First-principles data

Crystal, Symmetry, System, Functional, Remark, Result
HfO2, Pca21, lanthanum–vacancy defect pair (La(Hf)–V(O)), DFT (r2SCAN), -, "binding energy (La(Hf)[0] + V(O)[2+] -> (La(Hf)–V(O))[2+], positive if bound) 1.02 eV; binding energy (La(Hf)[1-] + V(O)[2+] -> (La(Hf)–V(O))[1+], positive if bound) 1.37 eV; binding energy (La(Hf)[1-] + V(O)[1+] -> (La(Hf)–V(O))[0], positive if bound) 1.16 eV; binding energy (La(Hf)[1-] + V(O)[0] -> (La(Hf)–V(O))[1-], positive if bound) 0.40 eV; binding energy (La(Hf)[1-] + V(O)[2-] -> (La(Hf)–V(O))[3-], positive if bound) 0.46 eV"
monoclinic ZrO2, -, titanium–vacancy defect pair (Ti(Zr)–V(Zr)), PBE0, the host may rearrange around Ti_Zr–v_Zr(-2); Ti_Zr–v_Zr can rearrange into a lower defect; the host may rearrange around v_Zr(-2); v_Zr can rearrange into a lower defect, "binding energy (Ti(Zr)[0] + V(Zr)[2-] -> (Ti(Zr)–V(Zr))[2-], positive if bound) 0.62 eV"
4H-SiC, -, scandium–vacancy defect pair (Sc(Si)–V(Si)), DFT (r2SCAN), Sc_Si–v_Si(-2) can rearrange into a lower defect; Sc_Si–v_Si can rearrange into a lower defect; v_Si can rearrange into a lower defect, "binding energy (Sc(Si)[1-] + V(Si)[1-] -> (Sc(Si)–V(Si))[2-], positive if bound) -0.46 eV"
low quartz (SiO2), -, carbon–copper defect pair (C(O)–Cu(i)), DFT (r2SCAN), -, "binding energy (C(O)[1+] + Cu(i)[1+] -> (C(O)–Cu(i))[2+], positive if bound) 0.80 eV; binding energy (C(O)[0] + Cu(i)[1+] -> (C(O)–Cu(i))[1+], positive if bound) 1.17 eV; binding energy (C(O)[1-] + Cu(i)[1+] -> (C(O)–Cu(i))[0], positive if bound) 3.09 eV; binding energy (C(O)[2-] + Cu(i)[1+] -> (C(O)–Cu(i))[1-], positive if bound) 3.40 eV"